First-principles data

| Compound | Symmetry | System | Theory | Remark | Result |
|---|---|---|---|---|---|
| elementary step HfI4(ads) + SiI3(ads) → HfI3(ads) + SiI4(ads) on Si-terminated HfSi(210) (b < c < a axis setting) | - | - | harmonic transition-state theory on optB88-vdW//rev-vdW-DF2 | the same calculation in rev-vdW-DF2 missed its lab check on barriers; an adsorbate has partly split; a pose with a barely broken bond is lower; close to its periodic image, so may depend on the cell's size; the barrier may be too low, as DFT didn't follow the whole path; a much lower path may exist | log10 of the backward rate constant in s⁻¹ (300 °C, per site at unit coverages) 5.0 |
| amorphous phase of In-Ga-Zn-O with 3:2:1 cation stoichiometry | - | O atom (bonded to 2 In and 1 Ga; to 2 In, 1 Ga and 1 Zn without the defect; 2.59 Å from the defect) at an O vacancy holding one H (charge -1; as H on metal; the missing O was bonded to 1 In, 1 Ga and 1 Zn; nearest metals In at 1.7 Å, Ga at 1.8 Å, Ga at 2.7 Å, Ga at 3.1 Å and In at 3.7 Å) | LAK on r2SCAN geometries | such values missed their lab check; a learned potential made the glass; metals trap two of the electrons, and in HSE06 such forms are almost never as stable as charge +1; includes a lasting rearrangement of the glass | quadrupole coupling C_Q of ¹⁷O 4.38 MHz |
| Al2AsSb | P-4m2 | point defect F(i), an ordered alloy, in the growth that favours it most, with chemical potentials relative to the elements of -5.06 eV for F | r2SCAN+rVV10 with HSE06 band edges | not converged with the cell's size; a lower state may be missing; not checked against measurements | formation energy with Fermi level at valence band top (charge 0) 1.94 eV |
| (100)-oriented molybdenum with 10.1 × 10¹⁴ nitrogen atoms/cm² added to its bare surface | - | recoil ejection of Mo from the surface, kick along the outward normal to the Mo atom, which has 9 Mo-Mo and 4 Mo-N bonds to the surface and lies 0.25 Å below the highest atom, 0.79 nm² cell at 0 K | PBEsol on r2SCAN geometries | the same calculation in r2SCAN missed its lab check on differences between elements' cohesive energies | frozen-atom removal energy (to take neutral Mo far away with every atom frozen) 9.31 eV |
| Ru(acac)2(CO)2 adsorbed on Ru(0001) precovered with 5.7 CO per nm² | - | 1.59 nm² cell, acac: acetylacetonate | rev-vdW-DF2 | - | net Bader charge on the adsorbate -0.48 e; work function change on adsorption -1.30 eV; highest harmonic wavenumber of the adsorbate 3119 cm-1 |
| reaction Al(CH3)* + H* → Al* + CH4* on Al/Cu-terminated η2-CuAl(001) (axes b < c < a) | - | - | harmonic transition-state theory on optB88-vdW//rev-vdW-DF2 | the same calculation in rev-vdW-DF2 missed its lab check on barriers | log10 of the backward rate constant in s⁻¹ (300 °C, per site at unit coverages) -1.3 |
| zinc blende GaP | - | point defect P(Ga), net spin 0 μB at charge +2 and 1 μB at charge +1 | HSE06 + one-dimensional multiphonon theory | such values missed their lab check badly, and real capture can be far faster | direct multiphonon capture cross-section at 300 K (hole capture at charge +1) 6e-19 cm²; direct multiphonon capture cross-section at 150 K (hole capture at charge +1) 9.6e-21 cm²; direct multiphonon capture cross-section at 450 K (hole capture at charge +1) 4.6e-18 cm²; direct multiphonon capture coefficient at 300 K (hole capture at charge +1) 8.6e-12 cm³/s; activation energy of the capture cross-section near 300 K (hole capture at charge +1) 0.14 eV |
| amorphous In-Zn oxide (In:Zn = 5:1) | - | Zn atom (bonded to 3 O; to 4 O without the defect; 1.93 Å from the defect) at an O vacancy with one H 2.8 Å away (charge -1; as H on metal; the missing O was bonded to 2 In and 1 Zn; the metals nearest to the vacant site are In at 1.8 Å, Zn at 1.9 Å, In at 2.5 Å, Zn at 2.7 Å and In at 3.6 Å) | LAK on r2SCAN geometries | such values missed their lab check; a learned potential made the glass; it may ionize in a larger cell; metals trap two of the electrons, and in HSE06 such forms are almost never as stable as charge +1 | quadrupole coupling C_Q of ⁶⁷Zn 9.0 MHz |